Simulation summary

fluorinated m-HfO2(-111) at a coverage of 18.3 F atoms nm⁻², surface O atom (bonded to 3 Hf; 3.2 Å below the adsorbate-free surface's top heavy atom) beside reacted InMe3 (split into C2H6In (on F) and CH3 (on Hf)), surface coverage 0.76 nm⁻² by r²SCAN+rVV10 (remark: the surface is metastable, as it has a lower form; other products may be lower) -> distance from O to its nearest bonded Hf neighbour 2.02 Å, length of the longest oxygen–hafnium bond 2.10 Å